DFT results

At the r2SCAN+D4 level, Hg3AlCl4 in P-1 shows a theoretical density of 5.83 g/cm^3.
According to r2SCAN+rVV10, the thallium cobalt bromide TlCoBr3 in No. 167 has a theoretical density of 6.30 g/cm^3, a signed distance to the hull of all other phases (positive above) of 42 meV per atom and an energy of cohesion of 3.08 eV per atom.
At the r2SCAN+U level, the lithium cobalt manganese oxide Li3CoMnO5 in No. 12 shows a theoretical density of 4.39 g/cm^3 and a signed distance to the hull of all other phases (positive above) of 18 meV per atom.
At the r2SCAN+rVV10 level, the yttrium silver selenide YAgSe2 in No. 113 shows a theoretical density of 6.09 g/cm^3 and an energy of cohesion of 4.66 eV per atom. Experiment gives YAgSe2 (orthorhombic, AgErSe2 type, P212121) a density of 5.79 g/cm³ (X-ray density).
According to r2SCAN+rVV10, the rubidium sodium protactinium selenide RbNaPa2Se6 in No. 162 has a theoretical density of 5.01 g/cm^3 and an energy of cohesion of 4.73 eV per atom.
At the r2SCAN+D4 level, S2O3Cl3 in No. 2 shows a theoretical density of 2.20 g/cm^3 and a signed distance to the hull of all other phases (positive above) of 134 meV per atom.
At the PBE level, 2H-gallium(II) sulfide shows a theoretical density of 3.33 g/cm^3, a signed distance to the hull of all other phases (positive above) of -91 meV per atom and an energy of cohesion of 3.50 eV per atom. Experimentally, it has a density of 3.86 g/cm³ (hexagonal (lamellar)).
According to r²SCAN, trisodium phosphate in No. 121 has a theoretical density of 2.52 g/cm^3, a signed distance to the hull of all other phases (positive above) of 37 meV per atom and an energy of cohesion of 4.58 eV per atom. In experiments on Na3PO4 (P-421c), the cohesive energy is 4.6 eV per atom (298 K).